At the HSE06 hybrid DFT level, ZnGa2SnP4 in Pm shows a calculated direct band gap of 1.64 eV, a density of 4.31 g/cc and a ΔE vs. competing phases of 22 meV atom⁻¹.

At the DFT (PBEsol) level, Th3GeC2 in P63/mmc shows a density of 10.22 g/cc and a total density of states (TDOS) at EF of 0.56 per eV per atom.